the gas-phase reaction GaH2(iBu) → GaH + isobutane / transition-state theory on PBE0-D3(BJ) (remark: not checked against measurements) / common logarithm of the unimolecular rate coefficient in the high-pressure limit (s⁻¹), 200 °C: -14.7 / common logarithm of the unimolecular rate coefficient in the high-pressure limit (s⁻¹), 300 °C: -9.7 / common logarithm of the unimolecular rate coefficient in the high-pressure limit (s⁻¹), 400 °C: -6.3
gas-phase dissociative electron attachment e⁻ + 1,3,5-C6H3F3 → C6H3F2⁻ (SMILES Fc1c[c]cc(F)c1) + F, parent molecule: 1,3,5-trifluorobenzene / ωB97M-V//ωB97X-D3(BJ) (remark: not checked against measurements) / thermochemical reaction threshold ΔE(0 K): 3.80 eV
OH-terminated α-cristobalite SiO2(101), 4.9 single SiOH/nm², reaction O-Mo(NMe2)3* + H2O → O-Mo(NMe2)2(OH)* + HNMe2 (co-reactant's ligand exchange; following O-H* + Mo(NMe2)4 → O-Mo(NMe2)3* + HNMe2; the grafted Mo is bonded to one O of the surface), 1.63 nm² cell / r2SCAN+rVV10 / lower bound on the imaginary mode frequency at the first-order saddle point: 300 cm^-1
iron-doped tetragonal HfO2 (space group P42/nmc) with Fe on 12.5% of its cation sites and compensating vacancies on 3.12% of its O sites, stress-free, one quasi-random Hf28Fe4O62 cell / HSE06 (remark: the same calculation in r2SCAN+rVV10 missed its lab check; the tetragonal cell is distorted, and is tetragonal only on average) / mean static dielectric constant at fixed strain: 25.6 / lowest principal low-frequency permittivity at constant strain, electronic plus ionic: 21.9 / middle principal static relative permittivity at fixed strain: 26.4 / largest principal static dielectric constant at fixed strain: 28.7
dissociation of adsorbed NH2NH into adsorbed NHNH and H on Ru(0001) / RPBE//rev-vdW-DF2 (remark: not checked against measurements) / surface reaction energy ΔE, each adsorbate in its own cell: 0.05 eV
amorphous InGaZnO4, Ga atom (neighbours O at 1.85, 1.85 and 1.86 Å; H at 1.63 Å; nearest metal Zn at 3.17 Å; 1.63 Å from the defect) at an O vacancy holding one H (charge +1; as H on metal; the missing O was bonded to 2 Ga and 1 Zn; nearest metals Ga at 1.8 Å, Zn at 2.0 Å, Ga at 2.8 Å, Zn at 3.2 Å and In at 3.3 Å) / HSE06 ΔSCF on r2SCAN geometries (remark: not checked against measurements; a learned potential made the glass; without the cell's charged background, about 0.2 eV higher per unit of positive charge) / Ga 2p core-level binding energy shift relative to the Ga average in the defect-free film: 0.43 eV
Ge at the Σ17 (530)[001] STGB in bcc Mo, one solute atom per 0.87 nm² / PBEsol (remark: only its sign in r2SCAN was checked against measurements) / ΔW_sep per solute atom (Rice-Wang), as-cleaved solute site, negative for embrittlement: -1.47 eV
OSG network (SiCOH) of composition Si27C18O45H54 with 1.5 silicon atoms per CH3 group, reaction Si-CH3 + CH3OH → Si-OCH3 + CH4 of one molecule with one Si-CH3 bond, at one 1.83 Å bond picked as typical, with the attacked Si bonded to 3 O and 1 C, and the leaving C to 3 H and 1 Si at angles of 108°, 111° and 113° to the bond / r2SCAN on r2SCAN+rVV10 geometries (remark: the same calculation in r2SCAN+rVV10 missed its lab check on reaction energies; the glass is a bond-switching model) / overall reaction energy from the separated molecule and glass to the reacted glass and gaseous by-product (negative if exothermic): -1.18 eV
otherwise Cl-saturated Si(001)(2×1), reaction SiCl2(g) → SiCl2* (addition to dangling bonds; the Si atom bridges the two sites) at the two atoms of one dimer (bare Si and bare Si), 2.36 nm² cell / RPBE//r2SCAN+rVV10 (remark: not checked against measurements) / E_rxn (product vs. separated reactants): -1.36 eV
rutile TiO2 with 4 Al for Ti and 4 Sb for Ti in 8 formula units, lowest arrangement found, stress-free, space group P-421m, the ideal rutile cell's axes a ≤ b / LDA (remark: the same calculation in r2SCAN+rVV10 missed its lab check; undoped rutile TiO2 comes out much too soft) / frequency of the a-polarised soft phonon: 203 cm^-1 / frequency of the soft mode polarized along b: 203 cm^-1 / soft TO mode frequency for E ∥ c: 523 cm^-1 / proportion of the ionic dielectric response along a arising from the soft phonon: 0.11 / soft-mode fraction of the ionic dielectric constant along b: 0.11 / relative contribution of the soft mode to the lattice dielectric constant along c: 0.88
magnesium–tellurium neutral-atom pair in isolation, lowest electronic state found, head-on collision, by centre-of-mass energy / scalar-relativistic r2SCAN (remark: not checked against measurements) / minimum internuclear distance at a collision energy of 1000 eV: 0.531 Å
reaction Ir(EtCp)(chd)(g) + 9/2 CH3CH(CH3)OH(g) → Ir(s) + 9/2 CH3C(CH3)O(g) + 13/2 C2H4(g), chd: 1,3-cyclohexadiene / CCSD(T) with measured sublimation enthalpies / 298 K reaction enthalpy: 4.40 eV
free-standing HfO2 slab (parent phase: monoclinic P21/c, orientation: (100), cation layers: 6), with 1 × (O replaced by 2 F) on each face per 27 Å² cell / r2SCAN+rVV10 (remark: not checked against measurements) / ⟨q_Bader⟩ of cations in cation layer 1 (surface layer = 1, average of both faces): 2.65 e / ⟨q_Bader⟩ of cations in cation layer 2 (surface layer = 1, average of both faces): 2.65 e / ⟨q_Bader⟩ of cations in cation layer 3 (surface layer = 1, average of both faces): 2.65 e
N diffusion into the Ta(110) surface, 1.6 N atoms/nm², from its most stable site on the surface to that up to 2.15 Å deep / RPBE on rescaled rev-vdW-DF2 geometries / Ea (overall, without ZPE): 1.45 eV
Ce-doped tetragonal Hf0.5Zr0.5O2 (P42/nmc) with 6.25% of the cation sites substituted, clamped to the polar phase's (111) plane at +1% biaxial strain, in its own lowest orientation, one quasi-random Hf15Zr15Ce2O64 cell / r2SCAN (remark: not checked against measurements; the tetragonal cell has distorted in this method) / shortest edge length of the pseudo-cubic unit cell: 5.107 Å / middle pseudocubic lattice parameter: 5.119 Å / max(apc, bpc, cpc): 5.248 Å
CH3CN adsorbed on Al/Ni-terminated NiAl(110) / rev-vdW-DF2 (remark: this method missed its lab check) / adsorption energy, with more negative values meaning stronger binding: -1.11 eV / E_f [CH4(g)/NH3(g)/H2(g) reference]: 2.29 eV